Simulation summary

Q: What does BEEF-vdW give for neutral antisite Rh on the Sn sublattice in monoclinic RhSn4 [C2/m] (Rh-rich case, periodic cell with 30 atoms) (remark: doubtful: it includes the strain energy of another functional's geometry)?
A: The formation energy is 0.44 eV.

Q: What does hybrid DFT (HSE06) give for the neutral H interstitial in orthorhombic Mg5Sc6Al [Cmmm] (36-atom supercell, referenced to the pure elements) (remark: doubtful: it includes the strain energy of another functional's geometry)?
A: The formation energy is -0.49 eV.

Q: What does DFT (PBEsol) give for neutral antisite Ag on the Sc sublattice in trigonal Sc3Ag4Ge2 [P31m] (27-atom supercell, referenced to the pure elements)?
A: The formation energy is 2.41 eV.